Calculated properties

unsupported (001) nanosheet comprising 6 cationic layers of orthorhombic Pca21-Hf0.5Zr0.5O2, polar axis along c, alternating Hf/Zr layers, 1 OH⁻ added to the positive face and 1 H⁺ to the negative face per 1×2 cell (53 Å²); one-shot HSE06 on r2SCAN+rVV10 orbitals and geometries (remark: this method missed its lab check; sensitive to the arrangement of H; the k-mesh can miss a band edge); E_vac − E_VBM(bulk) at the positive polar surface: 8.82 eV; bulk-based ionization potential (IP) of the negative polar face: 7.78 eV
Ir (Fm-3m), cleavage along the (111) plane, cut across the 2.22 Å interlayer gap; DFT-r2SCAN; rigid-body separation energy E_sep at a crack opening of 0.15 Å: 0.235 J m-2; rigid-body separation energy E_sep at a crack opening of 0.3 Å: 0.756 J m-2; rigid-body separation energy E_sep at a crack opening of 0.45 Å: 1.387 J m-2; rigid-body separation energy E_sep at a crack opening of 0.6 Å: 2.016 J m-2; rigid-body separation energy E_sep at a crack opening of 0.8 Å: 2.761 J m-2; rigid-body separation energy E_sep at a crack opening of 1.05 Å: 3.492 J m-2